Computed values

Formula & Symmetry & System & Theory & Remark & Result \\
\hline
amorphous Ga-Zn oxide (Ga:Zn = 1:2) & - & Ga atom (neighbours O at 1.84, 1.86 and 1.89 Å; H at 1.56 Å; nearest metal Zn at 2.77 Å; 1.56 Å from the defect) at an O vacancy with one H 3.8 Å away (charge -1; as H on metal; the missing O was bonded to 2 Ga and 1 Zn; the metals nearest to the vacant site are Zn at 1.7 Å, Ga at 1.8 Å, Zn at 2.1 Å, Zn at 2.4 Å and Zn at 2.8 Å) & r2SCAN ΔSCF & not checked against measurements; a learned potential made the glass; metals trap two of the electrons, and in HSE06 such forms are almost never as stable as charge +1; without the cell's charged background, about 0.2 eV higher per unit of positive charge & core-level Ga 2p binding-energy shift (relative to its element's mean in the defect-free film) -0.36 eV \\
ZB AsGa & - & Zn$_{\mathrm{Ga}}$–V$_{\mathrm{As}}$ center, charge 0, atom: Ga with 3 As at 2.50 to 2.62 Å and 1 Ga at 2.98 Å, 2.0 Å from the defect & HSE06 ΔSCF on r2SCAN geometries & such values missed their lab check, which had only other elements; one k-point can split like atoms by about 0.3 eV & core-level Ga 2p binding-energy shift (relative to the perfect crystal) -0.11 eV \\
amorphous GaZnO_x (Ga/Zn = 5/1) & - & Ga atom (neighbours O at 1.89, 1.90, 1.97 and 2.01 Å; H at 1.62 Å; nearest metal Ga at 2.97 Å; 1.62 Å from the defect) at an O vacancy holding two H (charge 0; as two H on metals; the missing O was bonded to 3 Ga; nearest metals Ga at 1.7 Å, Ga at 1.9 Å, Ga at 2.0 Å, Ga at 3.2 Å and Zn at 3.2 Å) & LAK ΔSCF on r2SCAN geometries & not checked against measurements; a learned potential made the glass; includes a lasting rearrangement of the glass & core-level Ga 2p binding-energy shift (relative to its element's mean in the defect-free film) -0.34 eV \\
a-InGaZnO (In:Ga:Zn = 3:2:1) & - & Ga atom (neighbours O at 1.85, 1.89, 1.97 and 2.18 Å; H at 1.67 Å; nearest metal In at 3.05 Å; 1.67 Å from the defect) at an O vacancy holding one H (charge +1; as H on metal; the missing O was bonded to 1 In, 1 Ga and 1 Zn; nearest metals Ga at 1.7 Å, In at 2.0 Å, Zn at 3.2 Å, Ga at 3.2 Å and In at 3.7 Å) & HSE06 ΔSCF on r2SCAN geometries & not checked against measurements; a learned potential made the glass; includes a lasting rearrangement of the glass; without the cell's charged background, about 0.2 eV higher per unit of positive charge & core-level Ga 2p binding-energy shift (relative to its element's mean in the defect-free film) 0.33 eV \\
amorphous GaZnO_x (Ga/Zn = 2/1) & - & Ga atom (with a share of the trapped electrons; neighbours O at 1.89, 1.91 and 1.97 Å; nearest metal Ga at 2.53 Å; 3.12 Å from the defect) at an O vacancy holding one H (charge -1; as H on metal; the missing O was bonded to 2 Ga and 1 Zn; nearest metals Ga at 1.8 Å, Ga at 1.9 Å, Ga at 3.1 Å, Ga at 3.1 Å and Zn at 3.3 Å) & HSE06 ΔSCF on r2SCAN geometries & not checked against measurements; a learned potential made the glass; metals trap two of the electrons; without the cell's charged background, about 0.2 eV higher per unit of positive charge & core-level Ga 2p binding-energy shift (relative to its element's mean in the defect-free film) -0.40 eV \\
a-InGaZnO (In:Ga:Zn = 3:1:1) & - & Ga atom (with a share of the trapped electrons; neighbours O at 1.84, 1.84 and 1.89 Å; nearest metal In at 2.74 Å; 1.67 Å from the defect) at an O vacancy with one H 3.6 Å away (charge -1; as H on metal; the missing O was bonded to 3 In; the metals nearest to the vacant site are Ga at 1.7 Å, In at 1.7 Å, In at 2.3 Å, In at 3.1 Å and In at 3.1 Å) & LAK ΔSCF on r2SCAN geometries & not checked against measurements; a learned potential made the glass; it may ionize in a larger cell; metals trap two of the electrons, and in HSE06 such forms are almost never as stable as charge +1; without the cell's charged background, about 0.2 eV higher per unit of positive charge & core-level Ga 2p binding-energy shift (relative to its element's mean in the defect-free film) -0.77 eV \\
a-InGaZnO (In:Ga:Zn = 1:2:1) & - & Ga atom (neighbours O at 1.82, 1.89 and 1.94 Å; H at 1.60 Å; nearest metal Zn at 3.19 Å; 1.6 Å from the defect) at an O vacancy holding one H (charge -1; as H on metal; the missing O was bonded to 1 In, 1 Ga and 1 Zn; nearest metals Ga at 1.8 Å, Zn at 2.1 Å, In at 2.6 Å, Zn at 3.0 Å and Ga at 3.2 Å) & r2SCAN ΔSCF & not checked against measurements; a learned potential made the glass; it may ionize in a larger cell; metals trap two of the electrons, and in HSE06 such forms are almost never as stable as charge +1; without the cell's charged background, about 0.2 eV higher per unit of positive charge & core-level Ga 2p binding-energy shift (relative to its element's mean in the defect-free film) 0.27 eV \\
amorphous InGaO_x (In/Ga = 1/1) & - & Ga atom (neighbours O at 1.86, 1.87, 2.00 and 2.03 Å; H at 1.65 Å; nearest metal In at 3.05 Å; 1.65 Å from the defect) at an O vacancy holding one H (charge +1; as H on metal; the missing O was bonded to 1 In and 2 Ga; nearest metals Ga at 1.9 Å, In at 2.2 Å, Ga at 2.4 Å, Ga at 2.9 Å and Ga at 3.5 Å) & r2SCAN ΔSCF & not checked against measurements; a learned potential made the glass; without the cell's charged background, about 0.2 eV higher per unit of positive charge & core-level Ga 2p binding-energy shift (relative to its element's mean in the defect-free film) 0.19 eV \\
amorphous-phase Ga$_{2}$O$_{3}$ & - & Ga atom (neighbours O at 1.77, 1.84, 1.89 and 1.93 Å; nearest metal Ga at 3.11 Å; 2.41 Å from the defect) at interstitial H (charge +1; as a hydroxyl; nearest metals Ga at 2.4 Å, Ga at 2.5 Å, Ga at 2.7 Å, Ga at 3.0 Å and Ga at 3.5 Å) & HSE06 ΔSCF on r2SCAN geometries & not checked against measurements; a learned potential made the glass; includes a lasting rearrangement of the glass; without the cell's charged background, about 0.2 eV higher per unit of positive charge & core-level Ga 2p binding-energy shift (relative to its element's mean in the defect-free film) -0.32 eV \\
amorphous In-Ga-Zn oxide (In:Ga:Zn = 1:3:6) & - & Ga atom (neighbours O at 1.85, 1.93, 2.02 and 2.14 Å; H at 1.60 Å; nearest metal Zn at 2.77 Å; 1.6 Å from the defect) at an O vacancy with one H 3.7 Å away (charge -1; as H on metal; the missing O was bonded to 1 Ga and 3 Zn; the metals nearest to the vacant site are Ga at 1.3 Å, Ga at 1.7 Å, Zn at 2.3 Å, Zn at 3.3 Å and Zn at 3.4 Å) & LAK ΔSCF on r2SCAN geometries & not checked against measurements; a learned potential made the glass; metals trap two of the electrons, and in HSE06 such forms are almost never as stable as charge +1; without the cell's charged background, about 0.2 eV higher per unit of positive charge & core-level Ga 2p binding-energy shift (relative to its element's mean in the defect-free film) 0.12 eV \\
non-crystalline Al$_{2}$O$_{3}$ layer over a non-crystalline InGaZnO$_{4}$ underlayer & - & Ga atom (bonded to 4 O at 1.87 to 1.92 Å; 3.3 Å from the defect's centre; 0.5 Å into the amorphous InGaZnO4 from the interface) at a Ga vacancy with added 2 H (charge +1; 2.0 Å into the amorphous InGaZnO4 from the interface) in a stack & r2SCAN ΔSCF on HSE06 geometries & atoms' shifts narrowly missed their lab check; one small model of the interface; includes a wider rearrangement of the stack & core-level Ga 2p binding-energy shift (relative to the mean line inside the amorphous InGaZnO4 without the defect) 0.38 eV \\
amorphous In-Ga-Zn oxide (In:Ga:Zn = 10:1:1) & - & random atom, defect-free & r2SCAN ΔSCF & not checked against measurements; a learned potential made the glass & core-level Ga 2p binding-energy shift (relative to its element's mean in the defect-free film, mean over 14 sites) 0.02 eV; core-level Ga 2p binding-energy shift (relative to its element's mean in the defect-free film, lowest of 14 sites) -0.33 eV; core-level Ga 2p binding-energy shift (relative to its element's mean in the defect-free film, highest of 14 sites) 0.45 eV; scatter (1σ) of the core-level Ga 2p binding-energy shift (over 14 sites) 0.20 eV; core-level Ga 2p binding-energy shift (relative to its element's mean in the defect-free film, mean over the 9 sites where it's bonded to 4 O) 0.03 eV; core-level Ga 2p binding-energy shift (relative to its element's mean in the defect-free film, mean over the 5 sites where it's bonded to 5 O) 0.00 eV \\
amorphous GaZnO_x (Ga/Zn = 1/5) & - & Ga atom (neighbours O at 1.82, 1.83, 1.90 and 1.92 Å; nearest metal Zn at 2.81 Å), defect-free, quenched sample 5 & r2SCAN ΔSCF & not checked against measurements; a learned potential made the glass & core-level Ga 2p binding-energy shift (relative to its element's mean in the defect-free film) 0.16 eV \\
a-InGaZnO (In:Ga:Zn = 1:3:2) & - & Ga atom (with a share of the trapped electrons; neighbours O at 1.87, 1.90 and 1.94 Å; nearest metal Ga at 2.66 Å; 1.6 Å from the defect) at an O vacancy (charge 0; the missing O was bonded to 2 Ga and 1 Zn; nearest metals Ga at 1.5 Å, Ga at 1.6 Å, Zn at 1.9 Å, Ga at 3.5 Å and Zn at 3.5 Å) & r2SCAN ΔSCF & not checked against measurements; a learned potential made the glass & core-level Ga 2p binding-energy shift (relative to its element's mean in the defect-free film) 0.20 eV \\
wurtzite GaN & P6$_{3}$mc & Ca$_{\mathrm{Ga}}$–Ga$_{\mathrm{i}}$ center, charge +2, atom: Ga with 4 N at 1.85 to 2.10 Å, 1 Ca at 2.51 Å and 3 Ga at 2.57 to 2.67 Å, part of the defect & HSE06 ΔSCF on r2SCAN geometries & such values missed their lab check, which had only other elements & core-level Ga 2p binding-energy shift (relative to the perfect crystal) 1.77 eV \\
amorphous InGaO_x (In/Ga = 2/1) & - & Ga atom (neighbours O at 1.85, 1.87 and 1.87 Å; H at 1.58 Å; nearest metal Ga at 2.88 Å; 1.58 Å from the defect) at interstitial H (charge -1; as H on metal; nearest metals Ga at 1.6 Å, In at 2.3 Å, In at 2.9 Å, In at 3.5 Å and In at 3.6 Å) & r2SCAN ΔSCF & not checked against measurements; a learned potential made the glass; usually not the lowest form at this charge; includes a lasting rearrangement of the glass; without the cell's charged background, about 0.2 eV higher per unit of positive charge & core-level Ga 2p binding-energy shift (relative to its element's mean in the defect-free film) -0.23 eV \\
amorphous GaZnO_x (Ga/Zn = 1/1) & - & Ga atom (with a share of the trapped electrons; neighbours O at 1.94, 1.94 and 1.96 Å; nearest metal Zn at 2.41 Å; 3.87 Å from the defect) at interstitial H (charge -1; as a hydroxyl; nearest metals Zn at 2.4 Å, Ga at 2.5 Å, Ga at 2.6 Å, Zn at 2.6 Å and Ga at 2.9 Å) & HSE06 ΔSCF on r2SCAN geometries & not checked against measurements; a learned potential made the glass; metals trap two of the electrons; without the cell's charged background, about 0.2 eV higher per unit of positive charge & core-level Ga 2p binding-energy shift (relative to its element's mean in the defect-free film) -0.38 eV \\
amorphous In-Ga oxide (In:Ga = 1:2) & - & Ga atom (with a share of the trapped electrons; neighbours O at 1.86, 1.93 and 2.01 Å; nearest metal Ga at 2.59 Å; 2.78 Å from the defect) at interstitial H (charge -1; as a hydroxyl; nearest metals Ga at 2.5 Å, In at 2.7 Å, Ga at 2.8 Å, Ga at 3.0 Å and In at 3.1 Å) & r2SCAN ΔSCF & not checked against measurements; a learned potential made the glass; metals trap two of the electrons, and in HSE06 such forms are almost never as stable as charge +1; without the cell's charged background, about 0.2 eV higher per unit of positive charge & core-level Ga 2p binding-energy shift (relative to its element's mean in the defect-free film) -0.77 eV \\
GaN/SiO$_{2}$ heterostructure formed on the polar surfaces of GaN & - & Ga atom (bonded to 1 H at 1.54 Å and 3 N at 1.96 to 2.01 Å; bonded to the added H; 0.6 Å into the GaN from the interface at the Ga face (0001) of GaN) at an O vacancy with added H (charge -1; 0.9 Å into the amorphous SiO2 from the interface at the Ga face (0001) of GaN) in a stack & r2SCAN ΔSCF on HSE06 geometries & atoms' shifts narrowly missed their lab check; one small model of the interface; atoms move off their sites & core-level Ga 2p binding-energy shift (relative to the mean line inside the GaN without the defect) -0.87 eV \\
monoclinic ZrO2 & P21/c & Al on Zr's site next to Ga on Zr's site, charge 0, atom: Ga with 5 O at 1.87 to 2.31 Å, part of the defect & r2SCAN ΔSCF & such values missed their lab check, which had only other elements & core-level Ga 2p binding-energy shift (relative to Ga on Zr's site at charge -1) 0.36 eV; initial-state part of the Ga 2p shift (relative to Ga on Zr's site at charge -1) 0.33 eV; final-state (screening) part of the Ga 2p shift (relative to Ga on Zr's site at charge -1) 0.03 eV \\
amorphous In-Ga-Zn oxide (In:Ga:Zn = 2:3:1) & - & Ga atom (with a share of the trapped electrons; neighbours O at 1.82, 1.88 and 1.94 Å; nearest metal Zn at 2.45 Å; 1.28 Å from the defect) at an O vacancy (charge 0; the missing O was bonded to 1 In, 1 Ga and 2 Zn; nearest metals Ga at 1.3 Å, Zn at 1.8 Å, Zn at 1.9 Å, In at 2.4 Å and In at 3.3 Å) & LAK ΔSCF on r2SCAN geometries & not checked against measurements; a learned potential made the glass & core-level Ga 2p binding-energy shift (relative to its element's mean in the defect-free film) -0.29 eV \\
non-crystalline SiO$_{2}$ layer over a non-crystalline InGaZnO$_{4}$ underlayer & - & Ga atom (bonded to 4 O at 1.81 to 1.95 Å; 3.4 Å from the defect's centre; 3.6 Å into the amorphous InGaZnO4 from the interface) at an O vacancy with 2 N in place of 2 O beside it (charge 0; 1.0 Å into the amorphous InGaZnO4 from the interface) in a stack & PBEsol ΔSCF on HSE06 geometries & atoms' shifts narrowly missed their lab check; one small model of the interface; includes a wider rearrangement of the stack & core-level Ga 2p binding-energy shift (relative to the same atom without the defect) 0.14 eV; initial-state part of the Ga 2p shift (relative to the same atom without the defect) 0.17 eV; final-state (screening) part of the Ga 2p shift (relative to the same atom without the defect) -0.03 eV \\
amorphous InGaO_x (In/Ga = 1/5) & - & Ga atom (neighbours O at 1.86, 1.89 and 1.93 Å; H at 1.53 Å; nearest metal Ga at 3.12 Å; 1.53 Å from the defect) at interstitial H (charge -1; as H on metal; nearest metals Ga at 1.5 Å, Ga at 2.7 Å, Ga at 2.8 Å, Ga at 2.9 Å and Ga at 3.1 Å) & HSE06 ΔSCF on r2SCAN geometries & not checked against measurements; a learned potential made the glass; usually not the lowest form at this charge; without the cell's charged background, about 0.2 eV higher per unit of positive charge & core-level Ga 2p binding-energy shift (relative to its element's mean in the defect-free film) -0.22 eV \\
a-InGaZnO (In:Ga:Zn = 2:1:2) & - & metal with a share of the trapped electrons at an O vacancy (charge 0) & r2SCAN ΔSCF & not checked against measurements; a learned potential made the glass; some sites may ionize in a larger cell; some sites include a lasting rearrangement of the glass & core-level Ga 2p binding-energy shift (relative to its element's mean in the defect-free film, mean over 16 sites where that is Ga) -0.31 eV; core-level Ga 2p binding-energy shift (relative to its element's mean in the defect-free film, lowest of 16 sites where that is Ga) -0.92 eV; core-level Ga 2p binding-energy shift (relative to its element's mean in the defect-free film, highest of 16 sites where that is Ga) 0.14 eV; scatter (1σ) of the core-level Ga 2p binding-energy shift (over 16 sites where that is Ga) 0.28 eV; core-level Ga 2p binding-energy shift (relative to its element's mean in the defect-free film, mean over the 13 sites where it's bonded to 3 O) -0.34 eV \\
a-InGaZnO (In:Ga:Zn = 1:4:1) & - & Ga atom (with a share of the trapped electrons; neighbours O at 1.85, 1.86 and 1.89 Å; nearest metal In at 2.53 Å; 3.61 Å from the defect) at interstitial H (charge -1; as a hydroxyl; nearest metals Ga at 2.5 Å, Ga at 2.7 Å, In at 2.7 Å, In at 2.7 Å and Zn at 2.8 Å) & r2SCAN ΔSCF & not checked against measurements; a learned potential made the glass; metals trap two of the electrons, and in HSE06 such forms are almost never as stable as charge +1; includes a lasting rearrangement of the glass; without the cell's charged background, about 0.2 eV higher per unit of positive charge & core-level Ga 2p binding-energy shift (relative to its element's mean in the defect-free film) -0.29 eV \\
amorphous In-Ga-Zn oxide (In:Ga:Zn = 4:1:1) & - & Ga atom (with a share of the trapped electrons; neighbours O at 1.86, 1.91 and 1.92 Å; nearest metal Zn at 2.41 Å; 1.97 Å from the defect) at an O vacancy (charge 0; the missing O was bonded to 2 In, 1 Ga and 1 Zn; nearest metals Zn at 1.7 Å, Ga at 2.0 Å, In at 2.4 Å, In at 2.6 Å and Ga at 3.2 Å) & r2SCAN ΔSCF & not checked against measurements; a learned potential made the glass & core-level Ga 2p binding-energy shift (relative to its element's mean in the defect-free film) -0.88 eV \\
Al$_{2}$O$_{3}$/Al$_{0.25}$Ga$_{0.75}$N(0001) & - & Ga atom (bonded to 3 N at 1.87 to 1.88 Å; 2.4 Å from the defect's centre; 3.3 Å into the Al0.25Ga0.75N from the interface at the Ga face (0001) of Al0.25Ga0.75N) at an N vacancy (charge +3; 4.0 Å into the Al0.25Ga0.75N from the interface at the Ga face (0001) of Al0.25Ga0.75N) in a stack & PBEsol ΔSCF on HSE06 geometries & atoms' shifts narrowly missed their lab check; one small model of the interface; the glass has partly ordered & core-level Ga 2p binding-energy shift (relative to the mean line inside the Al0.25Ga0.75N without the defect) 1.85 eV; initial-state part of the Ga 2p shift (relative to the mean line inside the Al0.25Ga0.75N without the defect) 2.08 eV; final-state (screening) part of the Ga 2p shift (relative to the mean line inside the Al0.25Ga0.75N without the defect) -0.23 eV \\
InGaZnO$_{4}$ in a low-density amorphous state at 5.24 g/cm³ & - & Ga atom (with a share of the trapped electrons; neighbours O at 1.85, 1.93 and 1.98 Å; nearest metal Ga at 2.55 Å; 1.46 Å from the defect) at an O vacancy (charge 0; the missing O was bonded to 2 Ga and 1 Zn; nearest metals Ga at 1.3 Å, Ga at 1.5 Å, Zn at 3.1 Å, Ga at 3.9 Å and In at 3.9 Å) & LAK ΔSCF on r2SCAN geometries & not checked against measurements; a learned potential made the glass & core-level Ga 2p binding-energy shift (relative to its element's mean in the defect-free film) -0.51 eV \\
zinc-blende GaP & - & Be$_{\mathrm{Ga}}$ defect, charge -1, atom: Ga with 4 P at 2.35 to 2.37 Å, 3.8 Å from the defect & r2SCAN ΔSCF & such values missed their lab check, which had only other elements; one k-point can split like atoms by about 0.3 eV & core-level Ga 2p binding-energy shift (relative to the perfect crystal) -0.34 eV; initial-state part of the Ga 2p shift (relative to the perfect crystal) -0.34 eV; final-state (screening) part of the Ga 2p shift (relative to the perfect crystal) 0.00 eV \\
GaN/Si$_{3}$N$_{4}$ heterostructure formed on the polar surfaces of GaN & - & Ga atom (bonded to 4 N at 1.84 to 1.96 Å; 1.8 Å from the defect's centre; 1.5 Å into the GaN from the interface at the N face (000-1) of GaN) at an N dangling bond (backed by three Ga) (charge -1; 0.9 Å into the GaN from the interface at the N face (000-1) of GaN) in a stack & HSE06 ΔSCF & atoms' shifts narrowly missed their lab check; one small model of the interface & core-level Ga 2p binding-energy shift (relative to the same atom without the defect) -0.99 eV \\
a-InGaZnO (In:Ga:Zn = 1:1:2) & - & Ga atom (with a share of the trapped electrons; neighbours O at 1.86, 1.94 and 2.00 Å; nearest metal Zn at 2.47 Å; 1.85 Å from the defect) at an O vacancy (charge 0; the missing O was bonded to 2 Ga and 1 Zn; nearest metals Zn at 1.5 Å, Ga at 1.8 Å, Ga at 2.1 Å, Zn at 3.1 Å and Zn at 3.3 Å) & HSE06 ΔSCF on r2SCAN geometries & not checked against measurements; a learned potential made the glass; includes a lasting rearrangement of the glass & core-level Ga 2p binding-energy shift (relative to its element's mean in the defect-free film) -0.57 eV \\
Al$_{2}$O$_{3}$/GaN(0001) & - & Ga atom (bonded to 4 N at 1.90 to 1.96 Å; 4.0 Å from the defect's centre; 3.5 Å into the GaN from the interface at the Ga face (0001) of GaN) at interstitial H (charge -1; 0.1 Å into the amorphous Al2O3 from the interface at the Ga face (0001) of GaN) in a stack & HSE06 ΔSCF & atoms' shifts narrowly missed their lab check; one small model of the interface; the glass has partly ordered & core-level Ga 2p binding-energy shift (relative to the same atom without the defect) -0.58 eV \\